Computed values

- RuPt2 (I4/mmm), neutral vacant Ru site (Va(Ru)), supercell of 27 atoms, under ruthenium-rich conditions: SevenNet-l3i5 (machine-learned potential) formation energy E_f 0.65 eV
- ordered Na0.5Li0.5YF4 (Cmcm), neutral vacant F site (Va(F)) (next to 2 Y), 24-atom cell, chemical potentials of the pure elements: r2SCAN+D3(BJ) formation energy E_f 6.95 eV